According to r2SCAN meta-GGA, half-Heusler lithium magnesium nitride (spin-restricted) has an energy of formation of -0.78 eV per atom.

At the the RPA on formation and cohesion (on PBEsol's orbitals) level, PdPtS2 (Pmna) shows a formation energy by the RPA of -0.41 eV per atom.

According to r2SCAN+rVV10, YVI6 (R-3) has a largest atomic moment of 2.02 μB, a magnetisation of 0.08 T and a lead of parallel spins over the best other order of 5 meV per magnetic atom.

At the r2SCAN meta-GGA level, Ti5AlSn2 (I4/mcm) shows a volume of 18.1 Å³ per atom.

According to r2SCAN meta-GGA, Y2ThSi3 (Cmcm) has a volume of 22.7 Å³ per atom.

At the GGA-PBE level, YAuIn (P-62m) shows a density of 9.55 g/cm³, an energy above competing phases of -54 meV/atom, a cohesive energy of 3.96 eV/atom and a states at Fermi level of 0.383 per eV per atom.

According to r2SCAN meta-GGA, A15 Ti3Ir (Pm-3n) has a density of 8.91 g/cm³, a cohesive energy of 5.91 eV/atom and a states at Fermi level of 0.93 per eV per atom.

At the rev-vdW-DF2 level, RbSnF3 (Pmn21) shows a calculated band gap of 3.52 eV.

At the HSE06 hybrid DFT level, Cs2AuAlF6 (I4/mmm) shows a calculated least direct gap of 4.82 eV.

According to r2SCAN+rVV10, NaOH·3H2O (Cm) has a volume of 8.1 Å³ per atom.

At the r2SCAN+U level, ZnFe5O8 (F-43m) shows a volume of 10.9 Å³ per atom.

At the r2SCAN meta-GGA level, jervisite (NaScSi2O6) shows a net moment of 0.00 μB per atom.